Calculated properties

formula & symmetry & system & theory & remark & result \\
\hline
Fe2Co5 & - & (100) film, about 8 Å thick ({310} on the underlying cubic axes) & RPBE & - & density of electronic states g(E) within roughly 0.2 eV on either side of the Fermi level 1.186 states/eV per atom; spin polarisation of the electronic states near the Fermi level -72.93 %; largest local magnetic moment (spin contribution) 2.998 μ_B \\
ordered Hf$_{0.5}$Zr$_{0.5}$C & P4/nmm, #129 & (100) surface plane, 4.9 Å film & PBE & - & density of electronic states g(E) within roughly 0.2 eV on either side of the Fermi level 0.548 states/eV per atom \\
ordered Sc$_{0.5}$In$_{0.5}$N & - & (010)-oriented film, about 8 Å thick ({110} on the underlying cubic axes), with Ga for the outermost Sc & PBE & - & density of electronic states g(E) within roughly 0.2 eV on either side of the Fermi level 0.231 states/eV per atom \\
Au2AgPd & P-6m2 & (11-20) surface, 5.8 Å film & PBE & - & density of electronic states g(E) within roughly 0.2 eV on either side of the Fermi level 0.448 states/eV per atom \\
RuNiGaAl & P4mm, #99 & (110) surface plane, 6.3 Å film & PBE & - & density of electronic states g(E) within roughly 0.2 eV on either side of the Fermi level 0.527 states/eV per atom \\
PtNiGe2 & Pmn21 & (100) surface, 7.3 Å film & PW91 & - & density of electronic states g(E) within roughly 0.2 eV on either side of the Fermi level 0.514 states/eV per atom \\
NbO & Pm-3m, #221 & (110) surface plane, 6.9 Å film & PBEsol & - & density of electronic states g(E) within roughly 0.2 eV on either side of the Fermi level 0.751 states/eV per atom \\
MgPb & C2/m, #12 & - & vdW-DF2 & - & density of electronic states g(E) within roughly 0.2 eV on either side of the Fermi level 0.424 states/eV per atom; Fermi-surface average of v$_F$ 9.430 10⁵ m/s \\
Fe$_2$NiSi & F-43m, #216 & (110) surface plane, 5.9 Å film & PBEsol & - & density of electronic states g(E) within roughly 0.2 eV on either side of the Fermi level 0.827 states/eV per atom; spin polarisation of the electronic states near the Fermi level -28.06 %; largest local magnetic moment (spin contribution) 2.807 μ_B \\
ordered Ta$_{0.5}$Nb$_{0.5}$As$_{0.5}$P$_{0.5}$ & Imm2, #44 & (100) surface plane, 5.0 Å film & PBE & - & density of electronic states g(E) within roughly 0.2 eV on either side of the Fermi level 0.786 states/eV per atom \\
NiSnSb$_2$ & R3m, #160 & (11-20) surface plane, 8.3 Å film & PBE & - & density of electronic states g(E) within roughly 0.2 eV on either side of the Fermi level 0.507 states/eV per atom \\
As$_2$Br$_2$HfZr & P2/m & - & PBE+D3(BJ) & - & density of electronic states g(E) within roughly 0.2 eV on either side of the Fermi level 0.296 states/eV per atom \\
AgAl3 & C2/m & (001) surface, 14.4 Å film & LDA & doubtful: the k-mesh, or the interpolation on it, may be too coarse & density of electronic states g(E) within roughly 0.2 eV on either side of the Fermi level 0.343 states/eV per atom \\
L10 AuCu & P4/mmm & (110) surface, 16.0 Å film & PBE & - & density of electronic states g(E) within roughly 0.2 eV on either side of the Fermi level 0.260 states/eV per atom \\
ordered NiSb$_{0.5}$As$_{0.5}$ & P-6m2, #187 & (11-20) surface plane, 5.6 Å film & r2SCAN & doubtful & density of electronic states g(E) within roughly 0.2 eV on either side of the Fermi level 0.665 states/eV per atom \\
ZrSnSe$_4$ & P2/m, #10 & 2D slab, 1 layer & optB88-vdW & - & density of electronic states g(E) within roughly 0.2 eV on either side of the Fermi level 0.232 states/eV per atom \\
B2 CoAl & - & (110) surface plane, 9.9 Å film & LDA & - & density of electronic states g(E) within roughly 0.2 eV on either side of the Fermi level 0.557 states/eV per atom \\
Ru2P & Fm-3m & (111) surface, 6.3 Å film & r²SCAN+rVV10 & - & density of electronic states g(E) within roughly 0.2 eV on either side of the Fermi level 1.341 states/eV per atom \\
Fe3Al & Fm-3m & (110) surface, 8.0 Å film & r2SCAN & - & density of electronic states g(E) within roughly 0.2 eV on either side of the Fermi level 0.736 states/eV per atom; spin polarisation of the electronic states near the Fermi level -49.62 %; largest local magnetic moment (spin contribution) 2.701 μ_B \\
Pt2Mo-type MoNi$_2$ & - & (110) surface plane, 6.3 Å film & PBEsol & - & density of electronic states g(E) within roughly 0.2 eV on either side of the Fermi level 0.870 states/eV per atom \\
CdAl5 & P2/m & (001) surface, 21.6 Å film & PBE & - & density of electronic states g(E) within roughly 0.2 eV on either side of the Fermi level 0.439 states/eV per atom \\
CoCu & C2/m, #12 & (100) surface plane, 16.2 Å film & PBEsol & - & density of electronic states g(E) within roughly 0.2 eV on either side of the Fermi level 0.911 states/eV per atom; spin polarisation of the electronic states near the Fermi level -60.47 %; largest local magnetic moment (spin contribution) 1.612 μ_B \\
ordered Pt$_2$Ge$_{0.5}$Si$_{0.5}$ & C2/m, #12 & (010) surface plane, 4.0 Å film & PBEsol & - & density of electronic states g(E) within roughly 0.2 eV on either side of the Fermi level 0.512 states/eV per atom \\
2H-NbS$_2$ & - & - & r2SCAN & - & density of electronic states g(E) within roughly 0.2 eV on either side of the Fermi level 0.844 states/eV per atom \\
ordered Ta$_{0.5}$Nb$_{0.5}$WSi$_4$ & Cmm2, #35 & (010) surface plane, 8.0 Å film & PBE & - & density of electronic states g(E) within roughly 0.2 eV on either side of the Fermi level 0.499 states/eV per atom \\
ordered Mg$_{0.5}$Zn$_{0.5}$Se & P4/mmm, #123 & (110) surface plane, 10.9 Å film & PBEsol & doubtful & density of electronic states g(E) within roughly 0.2 eV on either side of the Fermi level 0.084 states/eV per atom \\
PtPdSi$_2$ & Pmn2$_1$, #31 & (100) surface plane, 5.4 Å film & r2SCAN & - & density of electronic states g(E) within roughly 0.2 eV on either side of the Fermi level 0.384 states/eV per atom \\
NaLaAg2Zn2 & Cm & - & PBEsol & - & density of electronic states g(E) within roughly 0.2 eV on either side of the Fermi level 0.619 states/eV per atom \\
scheelite-type AgO$_4$I & - & (001) surface plane, 11.7 Å film & PBE & doubtful & density of electronic states g(E) within roughly 0.2 eV on either side of the Fermi level 0.090 states/eV per atom \\
B2 BeNi & - & (110) surface plane, 5.5 Å film & WC & - & density of electronic states g(E) within roughly 0.2 eV on either side of the Fermi level 0.426 states/eV per atom \\
PtNiSi$_2$ & Pmn2$_1$, #31 & (100) surface plane, 7.0 Å film & PBE & - & density of electronic states g(E) within roughly 0.2 eV on either side of the Fermi level 0.435 states/eV per atom \\
CrTaO$_4$ & Cmmm, #65 & (010) surface plane, 9.8 Å film & PBE & - & density of electronic states g(E) within roughly 0.2 eV on either side of the Fermi level 0.135 states/eV per atom; spin polarisation of the electronic states near the Fermi level 99.99 %; largest local magnetic moment (spin contribution) 3.027 μ_B \\